DFT results

quartz-type gallium phosphate, at 600 K | r2SCAN | phonon frequency at 50% of cumulative κ_lat (grain size 100 nm) 62 cm^-1
MgIrSn (No. 62), 193Ir nuclear gamma resonance (NGR) spectrum | r2SCAN | Ir Mössbauer ΔEQ 1.38 mm/s | zz component of the Ir electric-field-gradient tensor in its principal axis system 8.59 ×10²¹ V/m² | EFG asymmetry parameter η at the Ir site 0.53
cubic diamond (carbon), complex formed by Ge on a lattice site and As on a lattice site | HSE06 | association energy (As_C• + Ge_C× -> (As_C–Ge_C)•, positive = bound) -2.15 eV
Sc2Sb (I4/mmm) | r2SCAN | Dsw 405 meV Å² | Aex 3.2 pJ/m
K6Si2O7 (No. 14), substitutional B on the Si site | r2SCAN with HSE06 band edges | classical nonradiative multiphonon (NMP) barrier for electron capture in charge state 0 0.22 eV | luminescence band maximum for radiative capture of an electron by the defect with charge 0 1.20 eV
Mn3CrP6Te2O24 (No. 1) | r2SCAN+U | m*_DOS (electrons) 17 m₀ | electron effective density of states (Nc) at 300 K 1.8e+21 cm^-3 | energy offset of the next same-spin conduction band 1.40 eV | hole mass 42 m₀ | valence-band density-of-states effective mass 11 m₀ | effective density of states for holes at T = 300 K 9.4e+20 cm^-3
Sc3Mn7B2 (No. 166) | r2SCAN + SOC | MAE/V 0.020 MJ/m³ | MAE 0.0030 meV per magnetic atom
LaAu2Zn5 (Immm) | r2SCAN | zz component of the Au electric-field-gradient tensor in its principal axis system -12.9 ×10²¹ V/m² | EFG asymmetry parameter η at the Au site 0.25
AuTeBr7 (P-1), 197Au Mössbauer spectrum | r2SCAN+rVV10 | Au Mössbauer ΔEQ 0.49 mm/s | zz component of the Au electric-field-gradient tensor in its principal axis system 4.31 ×10²¹ V/m² | EFG asymmetry parameter η at the Au site 0.67
Hf2FeIr (No. 123) | r2SCAN | second-order elastic constant C11 264 GPa | second-order elastic constant C12 148 GPa
Rh3PtB2 (No. 6) | r2SCAN | zz component of the Pt electric-field-gradient tensor in its principal axis system -11.2 ×10²¹ V/m² | EFG asymmetry parameter η at the Pt site 0.77
Eu3TaAs3O (No. 62) | r2SCAN+U | Weiss temperature 2.9 K
BaMg11Au (C2/m) | r2SCAN | Au quadrupolar coupling constant CQ (absolute value) 56.7 MHz | highest-frequency Au NQR line 28.6 MHz
PtAu (Cmmm) | r2SCAN | zz component of the Pt electric-field-gradient tensor in its principal axis system -7.58 ×10²¹ V/m² | EFG asymmetry parameter η at the Pt site 0.07 | zz component of the Au electric-field-gradient tensor in its principal axis system 3.82 ×10²¹ V/m² | EFG asymmetry parameter η at the Au site 0.45 | Au quadrupolar coupling constant CQ (absolute value) 50.6 MHz | highest-frequency Au NQR line 26.1 MHz
Ni3Rh2Pt3 (Immm) | r2SCAN + SOC | MAE/V 1.74 MJ/m³ | MAE 0.23 meV per magnetic atom | μ₀H_a 6.9 T | magnetic hardness parameter κ 2.35 | upper bound on (BH)_max 79 kJ/m³
Ag4CuF7 (No. 2) | r2SCAN+U | net spin moment 0.00 Bohr magnetons per atom
beta-Ti3Au | r2SCAN0 | formation enthalpy -0.34 eV per atom
Hf(SO4)2 (hafnium sulfate) (No. 62), at 300 K | r2SCAN | Γ_4ph as a percentage of Γ_total for heat-carrying phonons 20 | coherence contribution to lattice thermal conductivity in percent 29
monolayer HfSe2 on 1T-TaS2 | r2SCAN+rVV10 | E_vac(with sheet) − E_vac(without sheet) -0.053 eV
HgGa4As4Se (No. 160), vacant Se site | DD-RSH-CAM | (+2/0) defect level above the top of the valence band 0.18 eV | (+2/0) defect level below the bottom of the conduction band 0.97 eV | acceptor ionization energy (0/−1) 1.01 eV | (0/−1) defect level below the bottom of the conduction band 0.14 eV | (−1/−2) defect level above the top of the valence band 1.13 eV | (−1/−2) defect level below the bottom of the conduction band 0.02 eV
ordered In0.25Al0.75Te (No. 186), mobile electrons | r2SCAN + SOC (remark: The undoped crystal's own electrons and holes change the coefficient by 10 μV/K or more up to 10¹⁸ per cm³ at 900 K, and the second set's often at heavier doping and lower temperature too. Those values hang on the gap, and on giving electrons and holes the same relaxation time. r2SCAN usually makes a gap too narrow. HSE06 gives these bands a gap of 1.27 eV) | (S²σ/τ)_max at T = 300 K 17 ×10¹⁰ W/(m K² s) | (S²σ/τ)_max at T = 600 K 48 ×10¹⁰ W/(m K² s) | (S²σ/τ)_max at T = 900 K 75 ×10¹⁰ W/(m K² s)
TlBe2F5 (No. 15), mobile electrons | HSE06 + SOC | thermoelectric power (TEP) at 300 K with doping of 1e+21 per cubic centimetre -22 μV/K
Ba2NiPd (No. 160) | r2SCAN + SOC | MAE/V 0.072 MJ/m³ | MAE 0.063 meV per magnetic atom
BaTi2O5 (barium dititanate) (No. 5) | r2SCAN | root-mean-square displacement of Ba along one axis at 298 K 0.082 Å | root-mean-square displacement of Ti along one axis at 298 K 0.066 Å | root-mean-square displacement of O along one axis at 298 K 0.082 Å
Sr6NiRh (No. 12) | r2SCAN+rVV10 | zz component of the Ni electric-field-gradient tensor in its principal axis system 0.24 ×10²¹ V/m² | EFG asymmetry parameter η at the Ni site 0.62 | Ni quadrupolar coupling constant CQ (absolute value) 0.955 MHz | highest-frequency Ni NQR line 0.507 MHz | zz component of the Rh electric-field-gradient tensor in its principal axis system 0.23 ×10²¹ V/m² | EFG asymmetry parameter η at the Rh site 0.49
Ba3ZnIrO6 (No. 15), 193Ir nuclear gamma resonance (NGR) spectrum | r2SCAN | Ir Mössbauer ΔEQ 4.18 mm/s | zz component of the Ir electric-field-gradient tensor in its principal axis system 23.6 ×10²¹ V/m² | EFG asymmetry parameter η at the Ir site 0.97
MoMnB3 (No. 63) | r2SCAN + SOC | μ_orb of Mn (spins ∥ c) 0.012 Bohr magnetons | μ_orb of Mn (spins ∥ a) 0.018 Bohr magnetons
Zr3Co2Au3 (No. 189) | r2SCAN + SOC | MAE/V -0.16 MJ/m³ | MAE -0.070 meV per magnetic atom
orthorhombic PbBr2 (100)/CaFe2O4-type SrIn2O4 (001) heterointerface | r2SCAN+rVV10 with HSE06 band edges | conduction band step from SrIn2O4 to PbBr2 -0.04 eV
SiAsS3 (No. 12) | r2SCAN + SOC | Seebeck coefficient α without doping (third most conductive axis, T = 900 K) 204 μV/K
tetragonal ZnSnP2 (101)/tetragonal CuAlSe2 (101) heterointerface, coincidence cell 2 | r2SCAN+rVV10 (remark: this method missed its lab check) | valence band step from CuAlSe2 to ZnSnP2 0.07 eV | conduction band step from CuAlSe2 to ZnSnP2 -0.16 eV
In3SbS6 (P21/m) | r2SCAN + SOC | thermopower S at 900 K (undoped, direction of second-highest electrical conductivity) -369 μV/K